Computed values

Calculations on Pt2Ga2Al (P3m1, No. 156) with r2SCAN+rVV10 yield a formation enthalpy of -0.77 eV atom⁻¹.
Calculations on NiTi7O16 (P-1) with DFT (r2SCAN) yield a formation enthalpy of -2.98 eV atom⁻¹.
With DFT (r2SCAN), we obtain for Ir12Ga12Ge16H (R-3m, No. 166) (without spin polarization) a formation enthalpy of -0.37 eV atom⁻¹.
With r2SCAN+rVV10, we obtain for Cu2AuSbSe4 (I-42m) a formation enthalpy of -0.12 eV atom⁻¹.
With r2SCAN+rVV10, we obtain for ordered Mg0.125Cd0.875Te (F-43m, No. 216) a formation enthalpy of -0.58 eV atom⁻¹.
Calculations on GeSiB5 (C2, No. 5) with DFT (r2SCAN) yield a formation enthalpy of 0.01 eV atom⁻¹.
With hybrid DFT (HSE06), we obtain for KZn(NH2)2F (Cmcm, No. 63) a formation enthalpy of -0.71 eV atom⁻¹.
Calculations on CsAu3Ga4 (P4/mmm, No. 123) with r2SCAN+rVV10 yield a formation enthalpy of -0.21 eV atom⁻¹.
With DFT (r2SCAN), we obtain for PdPtSe2 (P4_2/mmc, No. 131) a formation enthalpy of -0.37 eV atom⁻¹.
Calculations on MgCN2 (R-3m, No. 166) with hybrid DFT (HSE06) yield a formation enthalpy of -0.63 eV atom⁻¹. In experiments on MgCN2 (R-3m), the formation enthalpy is -60.3 kcal/mol (298 K).
With DFT (r2SCAN), we obtain for Pb3O4 (P-421c) a formation enthalpy of -1.14 eV atom⁻¹. In the lab, Pb3O4 (P42/mbc) shows a formation enthalpy of -718 kJ/mol (298 K).
Calculations on BiAlSn6O16 (P2, No. 3) with DFT (r2SCAN) yield a formation enthalpy of -1.84 eV atom⁻¹.
With r2SCAN+rVV10, we obtain for CsMg5H11 (P-42_1m, No. 113) a formation enthalpy of -0.26 eV atom⁻¹.
With r2SCAN+rVV10, we obtain for Hf2ZrO5Se (P2_1/c, No. 14) a formation enthalpy of -3.44 eV atom⁻¹.
Calculations on La2PtAuBi2 (P-3m1, No. 164) with r2SCAN+D4 yield a formation enthalpy of -0.99 eV atom⁻¹.
With DFT (r2SCAN), we obtain for Co8Ge (C2/m, No. 12) a formation enthalpy of 0.04 eV atom⁻¹.
Calculations on LiMoO2(AsO4) (Pna2_1, No. 33) with r2SCAN+rVV10 yield a formation enthalpy of -1.85 eV atom⁻¹.
Calculations on Rb2In2Te3Se (Fmm2, No. 42) with r2SCAN+rVV10 yield a formation enthalpy of -0.94 eV atom⁻¹.
Calculations on TiPt2 (Immm, No. 71) with DFT (r2SCAN) yield a formation enthalpy of -0.95 eV atom⁻¹.
With DFT (r2SCAN), we obtain for ScS2 (P-1) a formation enthalpy of -1.76 eV atom⁻¹.
Calculations on K2SeS4 (P-1, No. 2) with HSE06+D3 yield a formation enthalpy of -0.70 eV atom⁻¹.
Calculations on Rb2AgTbCl6 (R-3) (no spin) with r2SCAN+rVV10 yield a formation enthalpy of -2.17 eV atom⁻¹.
With r2SCAN+rVV10, we obtain for Gd4InAl3Ta2O16 (P21) a formation enthalpy of -3.37 eV atom⁻¹.
With DFT (r2SCAN), we obtain for MgNiIn (F-43m, No. 216) a formation enthalpy of -0.10 eV atom⁻¹.